First-principles data

B20 PtAl was studied in DFT (LDA), where its DOS near E_F (about ±0.4 eV) equals 0.236 states/eV per atom.
Br_Te in Ba2AuTe2F2 (P-4m2, no. 115) (1 in 8) was studied in DFT-HSE06, where its DOS near E_F (about ±0.4 eV) equals 0.307 states/eV per atom.
Within rev-vdW-DF2, the (11-20) surface of In3Se (R-3m) (9.8 Å film) is found to have a work function φ of 4.13 eV.
In_Mn in Y2MnSe4 (I41/amd, no. 141) (1 in 4) was studied in mBEEF (remark: doubtful: it includes the strain energy of another functional's geometry), where its energy of substitution equals 1.01 eV.